formula  symmetry  system  measured  theory  remark  computed band-gap energy [eV]
In4Te2SeS  P3m1  uniaxially strained by -0.5% along [11-20]  -  PBE+rVV10L  doubtful: the gap is so narrow that the bands may be crossed or inverted  0.09
HfCo6Ge3Si3  P-6m2  -  -  MS2  -  0.00
Sc7AlN8  Cm  using the In7AlN8 cell parameters  -  hybrid DFT (HSE06)  -  4.10
4H-silicon carbide  P63mc  -  band gap = 3.26 eV (4H, indirect)  GW (G0W0 from PBE)  -  3.11